Calculated properties

When Ge substituting for Bi (Ge_Bi) in Bi1 O3 Y1 in C2/c (site fraction 1/8) is calculated with GGA-PBEsol, the net spin moment of the cell is 1 μB and the largest spin moment on one atom is 0.155 μB. We ran r²SCAN on Co1 La1 O6 Po1 in P312 and found that its shear modulus (Hill average) is 55.99 GPa, its Young's modulus (Hill average) is 148.7 GPa, its elastic constant C11 is 248.9 GPa, its elastic constant C12 is 124.2 GPa and its elastic constant C13 is 98.33 GPa. We ran r2SCAN+SOC on the (110) surface of MgInSnBi in P4mm (14.6 Å film) and found that its work function is 3.95 eV. We ran GGA-PBEsol on the Ge2 Nb2 Ti1 (100) surface in P4/mbm (6.7 Å thick film) and found that its density of states within about 0.2 eV of the Fermi level is 1.137 states/eV per atom. We ran HISS+SOC on a (010) thin film of Cl3 Li2 Tl1 (≈8-Å-thick layer with the outermost Tl substituted by Rb, indices in the ordered crystal's lattice basis) and found that its ionization energy is 6.95 eV. We ran HSE on S3 Zr2 in C2/m and found that its density of states within about 0.4 eV of the Fermi level is 0.364 states/eV per atom. When Ag1 Ba1 Bi1 in P6̄m2 is calculated with GGA-PBEsol, the energy of formation is -0.64 eV/atom. We ran DFT-LDA on Br4 Cl2 Cs2 La1 Na1 in I4/mmm and found that its calculated band gap is 4.17 eV.